Calculated properties

Q: What does r2SCAN meta-GGA give for the (Ba$_{\mathrm{Hf}}$ + V$_{\mathrm{O}}$) complex in monoclinic hafnium(IV) oxide (3-coordinate O site, mean O–Hf bond length 2.08 Å, spin-only moments 0 μB (charge -2) and 1 μB (charge -3)) (remark: a lower electronic state was found; one charge would lose its carrier to a band; such barriers missed their lab check, and real ones can be far lower)?
A: The classical capture barrier from the configuration-coordinate curves (electron capture at charge -2) is 0.27 eV.

Q: What does r²SCAN on HSE06 geometries give for the (Ti$_{\mathrm{Si}}$ + O$_{\mathrm{i}}$) complex in 4H-carborundum (4H polytype, charge -1, spin 1/2, on the quasi-cubic site of Si, about Cs symmetry, nucleus: Ti with 1 O at 1.95 Å and 4 C at 2.03 to 2.08 Å, part of the defect and with the most spin) (remark: not checked against measurements; this charge is never the stable one; sensitive to the k-mesh)?
A: The quadrupole coupling eQVzz/h of ⁴⁷Ti is 38.4 MHz.

Task: estimate the r²SCAN on r²SCAN+rVV10 geometries result for a surface Ru atom (bonded to 3 H and 9 Ru, and to Al of the adsorbate; level with the adsorbate-free surface's top heavy atom) beside intact adsorbed AlH3(NMe3) on H-covered Ru(0001) (θ = 1 ML, fcc sites) (adsorbed at a surface density of 0.99 × 10¹⁴ per cm²).
Answer: Bader charge of Ru (ground state) -0.06 e and Bader charge of Ru (with the core hole, counting its charge) -0.33 e

Q: What does optB88-vdW//rev-vdW-DF2 give for the reaction CH2NH2* → CH2* + NH2* on Sc/Si-terminated ScSi(010) (axes c < a < b) (remark: not checked against measurements)?
A: The reaction energy (each species adsorbed separately) is -0.61 eV.

Q: What does TASK give for defect complex of C_O and H near the interface of amorphous HfO$_2$ on amorphous InGa$_3$Zn$_2$O$_8$ (1.9 Å deep in a-InGa$_3$Zn$_2$O$_8$, measured from interface 1) (remark: one site in one model; a metastable level in HSE06; the glass itself may hold the carrier; the same calculation in HSE06 missed its lab check)?
A: The transition level above valence band of amorphous InGa3Zn2O8 (0/-1) is 1.80 eV.

Task: estimate the HSE06 on r²SCAN geometries result for an O atom (bonded to 3 In and 1 Ga; 3.15 Å from the defect) at an O vacancy with one H 2.8 Å away (charge -1; as H on metal; the missing O was bonded to 2 In and 2 Ga; the metals nearest to the vacant site are In at 1.8 Å, Ga at 1.9 Å, In at 2.2 Å, Ga at 2.5 Å and Ga at 3.6 Å) in non-crystalline In-Ga oxide of metal composition In:Ga = 2:1 (remark: such values missed their lab check; a learned potential made the glass; metals trap two of the electrons, and in HSE06 such forms are almost never as stable as charge +1; includes a lasting rearrangement of the glass).
Answer: quadrupole coupling C_Q of ¹⁷O 1.95 MHz

Q: What does PBE0-D3(BJ) on r²SCAN+rVV10 geometries give for the reaction La-O + NH3 → La-NH2 + H-O of one molecule with one La-O bond in a-La$_2$Hf$_2$O$_7$ (one 2.41 Å La–O bond picked for a low transition state and a low product, attacked La bonded to 6 O, leaving O bonded to 1 Hf and 2 La at 86° and 117° to the bond) (remark: not checked against measurements; a learned potential made the glass; other bonds change too; the search is unsure in glasses with a metal; the energy may include a settling of the glass)?
A: The energy of the molecule beside the bond before it reacts (relative to the free gas and the empty glass) is -0.16 eV.

Q: What does RPBE on rescaled r²SCAN geometries give for an added sulfur atom in amorphous Ti$_{37}$Al$_{27}$C$_{36}$ (mean over sampled cells, zero-point vibrations neglected) (remark: not checked against measurements; a cell of the glass isn't fully settled; the settled glass's own saddles weren't calculated, which makes the barrier unsure; for H in metallic glasses such barriers are mostly above the measured ones; a learned potential made the glass)?
A: The activation energy of permeation (per atom, from triplet S2 gas) is 0.32 eV.

Task: estimate the LAK with a full core hole on r²SCAN geometries result for an O atom (neighbours Zn at 1.88 Å (which has 3 O), Ga at 1.94 Å (4 O), Zn at 2.13 Å (5 O), Zn at 2.15 Å (4 O); 2.12 Å from the defect) at an O vacancy (charge +2; the missing O was bonded to 4 Zn; nearest metals Zn at 1.9 Å, Zn at 2.0 Å, Zn at 2.3 Å, Zn at 2.4 Å and Ga at 2.9 Å) in non-crystalline Ga-Zn oxide of metal composition Ga:Zn = 1:5 (remark: such values missed their lab check; a learned potential made the glass).
Answer: shift of the onset of the O K-edge absorption (relative to the same atom without the defect) -0.16 eV and shift of the centroid of the O K-edge absorption (relative to the same atom without the defect) -0.21 eV

Q: What does r²SCAN on HSE06 geometries give for In on Sn's site next to Nb on Sn's site in rutile SnO2 (P42/mnm) (charge +1, spin 1/2, about Cs symmetry, nucleus: Sn with 6 O at 1.99 to 2.16 Å, 2.16 Å from the atom with the most spin)?
A: The net spin on the atom (in its Voronoi cell) is -0.007 electrons.

Task: estimate the B3LYP-D4/C-PCM result for the second transition state in the aqueous cleavage of the Si-O bond of Si(CH=CH2)(CH3)2-OSiH3 (a cluster model of a silylated oxide or low-k film) by HF2⁻ (3 further explicit waters, etchant at 1 mol/L, associative path; at this point: Si-O breaks and H transfer).
Answer: Si-O distance (bond to the leaving group) 2.084 Å and magnitude of the imaginary frequency 116 cm-1

Task: estimate the RPBE ΔSCF on r²SCAN+rVV10 geometries result for a surface Mo atom (bonded to 10 Mo, and to Cl and W of the adsorbate; 0.1 Å above the adsorbate-free surface's top heavy atom) beside intact adsorbed WOCl4 on clean Mo(110) (adsorbed at a surface density of 0.89 × 10¹⁴ per cm²) (remark: its lab check passed, but had no case like this; partly dissociated, with a bond stretched by over 18%; at best metastable, as a reacted form is lower).
Answer: core-level Mo 3d5/2 binding energy (from the Fermi level, calibrated to one measured line) 227.68 eV and core-level Mo 3d5/2 binding-energy shift (relative to the substrate's own line) -0.22 eV

Task: estimate the r²SCAN+rVV10 result for the reaction Si-O + HBr → Si-Br + H-O of one molecule with one Si-O bond in amorphous SiO$_2$ containing one OH for every six silicon atoms (simulated as Si$_{36}$O$_{75}$H$_6$) (one bond selected for low E$_{TS}$, r = 1.64 Å, CN(attacked Si) = 4 O, CN(leaving O) = 2 Si, θ(Si–O–Si) = 125°) (remark: barely checked against measurements; the glass is a bond-switching model; probably about 0.2 eV too low, to judge by coupled cluster on molecules; the highest of 2 saddles; a higher saddle may lie on the way).
Answer: transition-state energy (relative to the free gas and the empty glass) 0.63 eV and activation barrier (from the molecule's lowest state beside the bond) 1.13 eV

Q: What does PBEsol (partly with r²SCAN force constants) + T-matrix give for H on Sb's site in zinc-blende GaSb (F-43m) (neutral, H relaxed off the site, like an interstitial beside a vacancy) (remark: not checked against measurements; from a small supercell, whose images affect the defect strongly; the host's gap nearly or wholly closes in this functional; rough, as an atom is too loosely held to be harmonic)?
A: The lowest resonant phonon-scattering frequency (sharp or broad, from the scattering phase shifts) is 0.91 THz.

Q: What does HISS + transition-state theory with r²SCAN prefactors give for an O vacancy holding one H in amorphous In-Si oxide (In:Si = 14:1) (mean over sites) (remark: a learned potential made the glass; not checked against measurements; in r2SCAN it would probably ionise first at some sites)?
A: The log10 of the lowest-barrier hop's rate per second (charge +1, H moves among the metals, at 100 °C) is -7.6, the log10 of the lowest-barrier hop's rate per second (charge +1, H moves among the metals, at 250 °C) is -1.7 and the log10 of the lowest-barrier hop's rate per second (charge +1, H moves among the metals, at 400 °C) is 1.5.

Task: estimate the LAK result for the Al_Hf substitution in the TiN(001)/amorphous HfO$_2$/TiN(001) sandwich (at interface 1: 3.2 Å into the amorphous HfO$_2$ from the electrode's outer plane, 1 N + 5 O neighbours, 8.6×10¹³ cm⁻²) (remark: one site in one model; the defect moves or rebonds away from this site; includes a wider rearrangement of the stack; not checked against measurements).
Answer: formation energy at the electrode's Fermi level (against fcc Al and hcp Hf) 0.65 eV

Task: estimate the r²SCAN molecular dynamics result for the recoil ejection of Cl from the surface of initially bare cubic TaN(100), then modified (added Cl: 7.8 per nm²) (one trajectory with 4.227 eV imparted along the outward normal to the topmost atom, Cl, held to the surface by 1 Cl-Ta bond, 0.77 nm² surface cell at 0 K).
Answer: force pulling the Cl back (at 13.02 fs) 2.59 eV/Å, force pulling the Cl back (at 24.98 fs) 2.02 eV/Å, force pulling the Cl back (at 41.73 fs) 1.24 eV/Å, force pulling the Cl back (at 64.18 fs) 0.53 eV/Å and force pulling the Cl back (at 89.45 fs) 0.19 eV/Å

Q: What does ωB97X-D3(BJ) give for the ligand redistribution SiH(OCH$_3$)$_3$(g) + AlH$_3$(g) → SiH$_2$(OCH$_3$)$_2$(g) + AlH$_2$(CH$_3$O)(g)?
A: The reaction entropy at 298 K and 1 bar is 18.4 J/(mol K) and the zero-point contribution to the reaction enthalpy is 5.8 kJ/mol.

Q: What does HSE06 hybrid DFT give for the (Mg$_{\mathrm{Ga}}$ + V$_{\mathrm{As}}$) complex in ZB gallium monoarsenide (charge +1, spin 1/2, about C3v symmetry, nucleus: Ga with 4 As at 2.45 to 2.46 Å, 7.8 Å from the atom with the most spin, mean of 6 alike) (remark: this charge is never the stable one; not fully relaxed)?
A: The net spin on the atom (in its Voronoi cell) is 0.002 electrons, the net s spin on the atom (in its PAW sphere) is 0.001 electrons and the net p spin on the atom (in its PAW sphere) is 0.001 electrons.

Q: What does HSE06 ΔSCF on r²SCAN geometries give for a Ga atom (with a share of the trapped electrons; neighbours O at 1.86, 1.89 and 1.91 Å; nearest metal Ga at 2.40 Å; 1.43 Å from the defect) at an O vacancy with one H 2.2 Å away (charge -1; as H on metal; the missing O was bonded to 2 Ga and 1 Zn; the metals nearest to the vacant site are Ga at 1.4 Å, Ga at 1.6 Å, Zn at 2.4 Å, Ga at 2.7 Å and Zn at 3.1 Å) in amorphous Ga-Zn oxide (Ga:Zn = 5:1) (remark: not checked against measurements; a learned potential made the glass; metals trap two of the electrons; without the cell's charged background, about 0.2 eV higher per unit of positive charge)?
A: The core-level Ga 2p binding-energy shift (relative to its element's mean in the defect-free film) is -0.54 eV.

Task: estimate the r2SCAN meta-GGA result for an O atom (bonded to 3 Ga; 3.18 Å from the defect) at interstitial H (charge -1; as H on metal; nearest metals Ga at 1.6 Å, Ga at 2.5 Å, Ga at 3.0 Å, Ga at 3.2 Å and Ga at 3.3 Å) in amorphous Ga$_2$O$_3$ (remark: such values missed their lab check; a learned potential made the glass; usually not the lowest form at this charge; includes a lasting rearrangement of the glass; the sign means little, as η is near 1).
Answer: quadrupole coupling C_Q of ¹⁷O 5.06 MHz and field-gradient asymmetry η 0.98

Q: What does rev-vdW-DF2 with HSE06 band edges give for Fe on Be's site in wurtzite BeO (P63mc) (with the pure elements as reservoirs) (remark: not checked against measurements)?
A: The formation energy with Fermi level in mid gap is 5.82 eV and the most stable charge with Fermi level in mid gap is 0.00 e.

Task: estimate the r2SCAN meta-GGA result for an O atom (bonded to 3 Ga and 1 Zn; 3.04 Å from the defect) at an O vacancy with one H 3.5 Å away (charge -1; as H on metal; the missing O was bonded to 1 In and 3 Zn; the metals nearest to the vacant site are In at 1.6 Å, In at 1.8 Å, Zn at 2.0 Å, Zn at 3.6 Å and In at 3.9 Å) in amorphous InGaZnO4 (cooled at 270 K/ps) (remark: such values missed their lab check; a learned potential made the glass; metals trap two of the electrons, and in HSE06 such forms are almost never as stable as charge +1; includes a lasting rearrangement of the glass).
Answer: quadrupole coupling C_Q of ¹⁷O -3.38 MHz and field-gradient asymmetry η 0.29

Task: estimate the PBE0-D3(BJ)/SMD//B3LYP-D4 result for the cleavage of the Si–O bond in the Ti silicate model cluster SiF$_3$-OTi(OH)$_3$ by aqueous HF (3 additional explicit H₂O, etchant at 1 mol L⁻¹, associative reaction path) (remark: this method missed its lab check; includes the metal's uptake of water; the metal may hold too few waters; forms with a further bridge, which can be much lower, were left out).
Answer: Gibbs energy of the reactant complex relative to the separated reactants (25 °C) 17.9 kJ/mol, Gibbs energy of the first transition state relative to the separated reactants (Si-F forms, 25 °C) 27.1 kJ/mol, Gibbs energy of the first intermediate relative to the separated reactants (adduct, 25 °C) -5.8 kJ/mol, Gibbs energy of the second transition state relative to the separated reactants (2 H transfers, 25 °C) 38.8 kJ/mol, Gibbs energy of the second intermediate relative to the separated reactants (adduct, 25 °C) 17.9 kJ/mol and Gibbs energy of the third transition state relative to the separated reactants (Si-O forms, 25 °C) 24.7 kJ/mol

Q: What does r2SCAN meta-GGA give for the Co$_{\mathrm{Ti}}$ defect in rutile titanium(IV) oxide (total spin moment of 2 μB in the +1 charge state and 1 μB in the 0 charge state) (remark: one charge is never the lowest (negative U); the same atoms are lower as another defect; one charge would lose its carrier to a band; depends on the cell's size; such energies were too low in their lab check)?
A: The vertical emission energy if radiative (electron capture at charge +1) is 1.64 eV.

Q: What does ωB97M-V/SMD//B3LYP-D4 give for the second transition state in the aqueous cleavage of the Si-O bond of SiF3-OSi(OH)3 (a cluster model of SiO2) by OH⁻ (4 further explicit waters, etchant at 1 mol/L, associative path; at this point: 2 H transfers)?
A: The Si-O Wiberg bond order (bond to the leaving group) is 0.70, the intrinsic atomic orbital charge on the central Si is 2.02 e and the intrinsic atomic orbital charge on the leaving O is -1.04 e.

Q: What does HSE06 ΔSCF on r²SCAN+rVV10 geometries give for a C atom (in CHO2; bonded to H and 2 O) of reacted HCOOH (split into CHO2 (on In) and H (on O)) on fluorinated bixbyite In$_2$O$_3$(111) at a bridging F coverage of 3.4 nm⁻² (adsorbed at a surface density of 0.56 × 10¹⁴ per cm²) (remark: its lab check passed, but had no case like this; other products may be lower; less sure, as electrons probably drifted into a level that the hole pulls down)?
A: The core-level C 1s binding energy (from the vacuum level of the adsorbate-free surface, calibrated to one measured line) is 294.56 eV.

Q: What does harmonic transition-state theory on RPBE//rev-vdW-DF2 give for the reaction Si3H8* → SiH3SiH2* + SiH3* on Ni-terminated δ-Ni2Si(100) (axes b < a < c) precovered with 2.9 PF3 per nm² (slab cell with a surface area of 1.05 nm²) (remark: the layer rearranges into a higher form than its reference, and a lower one may exist; an adsorbate has partly split; it may split as it lands; the barrier may be too low, as DFT didn't follow the whole path)?
A: The log10 of the forward rate constant in s⁻¹ (200 °C) is 9.3, the log10 of the forward rate constant in s⁻¹ (300 °C) is 9.8 and the log10 of the forward rate constant in s⁻¹ (400 °C) is 10.2.

Task: estimate the r²SCAN+rVV10 result for a surface O atom (bonded to 2 Al, and to B of the adsorbate; 0.3 Å above the adsorbate-free surface's top heavy atom) beside the adsorbed product of the step BCl3 → BCl2* + Cl* on bare (0001) surface of α-Al$_2$O$_3$ (adsorbed at a surface density of 0.73 × 10¹⁴ per cm²) (remark: the product may have lower forms).
Answer: shortest bond length O-Al 1.84 Å, longest bond length O-Al 2.08 Å and bond length O-B (to the adsorbate) 1.33 Å

Q: What does ωB97M-V//ωB97X-D3(BJ) give for the ligand redistribution AlH(CH$_3$)$_2$(g) + SiF$_4$(g) → AlH(CH$_3$)F(g) + SiF$_3$CH$_3$(g) (remark: not checked against measurements)?
A: The activation enthalpy at 298 K (from separated reactants, singlet path) is 26.5 kJ/mol.

Task: estimate the PBEsol on HSE06 geometries result for the Ga$_{\mathrm{P}}$ defect in zinc-blende gallium monophosphide (F$\bar{4}$3m) (charge +1, spin 3/2, about Td symmetry, nucleus: Ga with 4 Ga at 2.54 to 2.56 Å, part of the defect and with the most spin) (remark: the ground state is unsure).
Answer: net spin on the atom (in its Voronoi cell) 0.738 electrons

Task: estimate the HSE06 + transition-state theory with a kT/h prefactor result for V_O defect in the interface region of SiO$_2$ on Si(001) (0.1 Å into the Si from interface 1, total charge +1, reaction: Si-H-Si → Si-Si + H on a nearby anion) (remark: one path at one site in one model; more than one step, with one saddle converged; not checked against measurements).
Answer: log10 of the zero-point-corrected forward rate per second (at 125 °C) -3.2 and log10 of the zero-point-corrected forward rate per second (at 400 °C) 3.6